Calculated properties

Compound & Case & Theory & Remark & Isotropic ¹⁷O hyperfine coupling [MHz] & Principal ¹⁷O hyperfine value (smallest in size) [MHz] & Principal ¹⁷O hyperfine value (middle in size) [MHz] & Principal ¹⁷O hyperfine value (largest in size) [MHz] \\
\hline
low-density a-InGaZnO$_4$ (ρ = 5.53 g/cm³) & O atom (neighbours Zn at 1.90 Å (which has 4 O), In at 2.09 Å (5 O), In at 2.10 Å (6 O); 2.92 Å from the defect) at an O vacancy (charge +1; the missing O was bonded to 2 In and 1 Zn; nearest metals In at 2.1 Å, In at 2.1 Å, Zn at 2.7 Å, Zn at 3.6 Å and Zn at 3.7 Å) & r2SCAN & not checked against measurements; a learned potential made the glass; it may ionize in a larger cell; this form is never the stable one in HSE06 & -60.7 & -54.1 & -54.4 & -73.7 \\
amorphous Ga2O3 & O atom (neighbours Ga at 1.82 Å (which has 3 O), Ga at 1.87 Å (4 O), Ga at 1.99 Å (5 O); 3.69 Å from the defect) at interstitial H (charge 0; as a hydroxyl; nearest metals Ga at 2.2 Å, Ga at 2.6 Å, Ga at 2.7 Å, Ga at 2.7 Å and Ga at 2.7 Å) & LAK on r2SCAN geometries & not checked against measurements; a learned potential made the glass; this form is never the stable one in HSE06 & -67.1 & -56.1 & -56.5 & -88.7 \\